First-principles data

SnW₂TaS₈ (No. 8); r2SCAN+D3(BJ); energy of formation: -0.81 eV per atom
Sr₃GeSe₄ (No. 31), neutral O interstitial defect (Oᵢ), 32-atom supercell, referenced to the pure elements; HSE; defect formation energy: -1.29 eV
Sn₂SSe₂Te (No. 44), (110) face, t_film = 5.4 Å; HSE; ionization potential: 4.87 eV
In₂PSb (No. 46), neutral Sb monovacancy (V_Sb) (site 2 of 2), 32-atom supercell, referenced to the pure elements; MS-B86bl (remark: doubtful: it includes the strain energy of another functional's geometry); defect formation energy: 1.56 eV
MoW₂TaN₄ (No. 187), (112̄0) face, t_film = 5.7 Å; GGA-PBEsol; surface energy: 2.66 J/m²
Hf2MoGa5 (I4/mmm), neutral Ga-on-Hf antisite, 32-atom cell, from the pure elements; r2SCAN+SOC (remark: doubtful: it includes the strain energy of another functional's geometry); defect formation energy: 1.89 eV
CrKCs₂Br₆ (No. 225), (110) face, t_film = 11.8 Å; r2SCAN+rVV10; net moment: 0.30 μB per atom
Cs2As3 (Fmmm), Sn substituting for As (site 2 of 2), 1 in 18; r²SCAN; net spin moment of the cell: 1 μB; largest spin moment on one atom: 0.144 μB
ThCr2Si2-type Co₂SrSi₂ (No. 139), (100) face, t_film = 3.9 Å; HSE (remark: doubtful: it includes the strain energy of another functional's geometry); surface energy: 1.78 J/m²
TlHCl₂ (No. 11), freestanding sheet, 3 ML; HSE; calculated band gap: 4.18 eV
In₈P₃As₅ (No. 156), neutral As monovacancy (V_As) (site 2 of 5), periodic cell with 48 atoms; GGA-PBEsol (remark: doubtful); net spin moment of the cell: 0.333 μB; largest spin moment on one atom: 0.029 μB
NiPd₃Co₂ (No. 8), Cu substitutional on Ni (Cu_Ni), 1 out of 6; GGA-PBEsol; density of states within about 0.4 eV of the Fermi level: 1.175 states/eV per atom; spin polarisation near the Fermi level: -63.82 %; net spin moment of the cell: 31.04 μB; largest spin moment on one atom: 1.947 μB